First-principles data

| Formula | Space group | Functional | Elastic constant C$_{33}$ [GPa] | Elastic constant C$_{44}$ [GPa] | Poisson's ratio from the Hill-averaged bulk and shear moduli | Longitudinal sound velocity v$_{l}$ (polycrystalline) [km/s] | S-wave velocity of the polycrystalline material [km/s] | Elastic Debye temperature θ$_{D}$ [K] |
|---|---|---|---|---|---|---|---|---|
| sodium hexafluorostannate (Na$_{2}$SnF$_{6}$) | P$\bar{3}$1m, No. 162 | DFT-PBEsol | 67.91 | 31.98 | 0.274 | 4.410 | 2.459 | 339.8 |
| platinum aluminum silicide (PtAl$_{4}$Si) | P4/mmm, No. 123 | DFT-HSE06 | 165.8 | 90.24 | 0.271 | 6.077 | 3.408 | 435.9 |